DFT results

[DFT (PBEsol)] Pt2Ga3 (P-3m1), on the lattice of Ni2Ga3: (ρλ)_c = 24.40 10⁻¹⁶ Ω m²
[r2SCAN meta-GGA] LaRhSi3 (I4mm): (ρλ)_c = 18.35 10⁻¹⁶ Ω m²
[DFT (PBEsol)] Ge1 Sb1 Ti1 (P4/nmm, #129): (ρλ)_c = 49.83 10⁻¹⁶ Ω m²
[r2SCAN meta-GGA] hcp Ba (P63/mmc): (ρλ)_c = 29.97 10⁻¹⁶ Ω m², total energy with respect to the body-centered cubic phase = 34.22 meV per atom
[r2SCAN meta-GGA] tantalum tungsten molybdenum carbide TaWMoC2 (R3m, #160): (ρλ)_c = 12.79 10⁻¹⁶ Ω m²
[r2SCAN meta-GGA] barium silver arsenide BaAg2As2 (I4/mmm, #139): (ρλ)_c = 24.68 10⁻¹⁶ Ω m²
[DFT (PBEsol)] yttrium osmium silicide YOs2Si2 (I4/mmm, #139): (ρλ)_c = 8.705 10⁻¹⁶ Ω m²
[DFT (PBEsol)] lithium silver germanide LiAgGe (P6_3mc, #186), lattice parameters set to LiGaGe values: (ρλ)_c = 8.822 10⁻¹⁶ Ω m²
[DFT (PBEsol)] TiTaCu2 (P-6m2): (ρλ)_c = 8.995 10⁻¹⁶ Ω m²
[DFT (PBEsol)] intermetallic Zr2Ag (I4/mmm, #139): (ρλ)_c = 12.30 10⁻¹⁶ Ω m²
[r2SCAN meta-GGA] L10 NiCu: (ρλ)_c = 8.816 10⁻¹⁶ Ω m²
[r2SCAN meta-GGA] hexagonal tungsten monocarbide: (ρλ)_c = 32.02 10⁻¹⁶ Ω m²
[r2SCAN meta-GGA] silver subfluoride (Ag2F) (P-3m1): (ρλ)_c = 100.6 10⁻¹⁶ Ω m²
[r2SCAN meta-GGA] intermetallic Zr2Ni (I4/mcm, #140): (ρλ)_c = 17.44 10⁻¹⁶ Ω m²
[WC] NaCl-type scandium monoarsenide, biaxially strained by +2.4% in the (001) plane: (ρλ)_c = 38.28 10⁻¹⁶ Ω m²
[DFT (PBEsol)] intermetallic CaCu5 (P6/mmm, #191), lattice parameters set to YCu5 values: (ρλ)_c = 6.391 10⁻¹⁶ Ω m²